Ge(110), with one H on each top Ge atom, after replacing 0.7 H per nm² by Cl, reaction H(surface) + HCl(g) → Cl(surface) + H2(g), 1.36 nm² cell by rev-vdW-DF2//r²SCAN+rVV10 (remark: r2SCAN+rVV10 missed its lab check on metals) → mean reaction energy (from zero up to this coverage) -0.77 eV
initially bare 4H-SiC(11-20) after adsorption of 11.2 HF per nm², reaction HF(g) → HF(surface, split or whole), 1.07 nm² supercell by HSE06//r²SCAN+rVV10 (remark: r2SCAN+rVV10 missed its lab check on metals; a rebuilt layer, which a real surface needn't reach) → mean reaction energy (from zero up to this coverage) -2.95 eV, mean reaction energy (from 7.5 per nm² up to this coverage) -1.12 eV
initially unpassivated rhodium (100) surface with hydrogen adsorbed to an areal density of 20.9 atoms/nm², reaction H(g) → H(surface), 1.15 nm² supercell by rev-vdW-DF2//r²SCAN+rVV10 (remark: r2SCAN+rVV10 missed its lab check; r2SCAN+rVV10's magnetism here may be an artefact) → mean reaction energy (from zero up to this coverage) -2.86 eV
initially bare GaN(10-10), after replacing 2.0 N per nm² by 3 F each, reaction N(surface) + 3/2 F2(g) → 3 F(surface) + 1/2 N2(g), 0.99 nm² supercell by rev-vdW-DF2//r²SCAN+rVV10 (remark: not checked against measurements) → mean reaction energy (from zero up to this coverage) -10.79 eV